First-principles data

With PBEsol, we obtain for AgMgAuPt in P2/m a ΔE_mix vs. R3̄m PtAuAg₂ and R3̄m PtAuMg₂ of -71.97 meV per atom.

Calculations on the neutral Sb vacancy (V_Sb) (7-fold site) in MnSb₄Se₇ in C2/m (36-atom host supercell) with HSE06 (remark: not the ground state) yield a total magnetization of the cell of 12 Bohr magnetons and a largest atomic spin magnetic moment of 4.468 Bohr magnetons.

Calculations on Au₄Pd₂Ti in C2/m with r2SCAN yield a lattice parameter a of 9.172 Å, a b of 3.919 Å, a c-axis length of 6.423 Å, a mass density of 15.21 g/cm³, a ⟨dNN⟩ of 2.778 Å and an angle between the a and c axes of the conventional cell of 97.58 deg.

Calculations on Bi₃Sb₃S₄Te₅ in P1 with LDA (remark: doubtful: it includes the strain energy of another functional's geometry) yield a formation energy of -0.2 eV per atom.

With LDA, we obtain for In₂ScY₂ in P4/mbm (remark: doubtful: it includes the strain energy of another functional's geometry) a formation energy of -0.4 eV per atom.

With LDA, we obtain for Ge replacing Ga (Ge_Ga) in Ga₂SrB₂O₇ in R32 (x_Ge = 12.5%) a total magnetization of the cell of 0.984 Bohr magnetons and a largest atomic spin magnetic moment of 0.192 Bohr magnetons.

Calculations on RhCo₄SrP₂ in Immm with PBEsol yield a bulk modulus B0 of 155 GPa.

With r2SCAN, we obtain for Ag replacing Pt (Ag_Pt) in ZnPt₄La in F4̄3m (1-in-16 replacement) a lattice parameter a of 7.632 Å, a mean dopant–neighbour distance over the 6 closest atoms of 2.731 Å and a per-atom volume change ΔV/V0 of 0.683 %.

Calculations on Sc₆C₂Bi₃ (101) in I4/mmm (13.0 Å slab) with r2SCAN+SOC yield a N(E) within ~0.2 eV of EF of 0.470 states/eV per atom.

Calculations on Rb₄FrH₅ (100) in Immm (8.5 Å slab) with HSE06 yield a film thickness (nucleus to nucleus) of 6.637 Å and a shortest interatomic contact of 2.776 Å.

With PET-OMAD-S+D3(BJ) (machine-learned potential), we obtain for Cd6S4TeSe in C2 a shear modulus (VRH average) of 34.97 GPa, a Hill-averaged Young's modulus of 91.01 GPa, a highest zone-center phonon frequency of the computed cell of 280.6 1/cm, a polycrystalline Poisson's ratio ν (Hill average) of 0.301, a polycrystalline longitudinal sound velocity of 4.257 km s⁻¹ and a shear sound speed (polycrystalline) of 2.270 km s⁻¹.

With WC, we obtain for SrB₂C₂ in I4/mcm a harmonic mean of the directional hole effective masses of 0.492 m₀.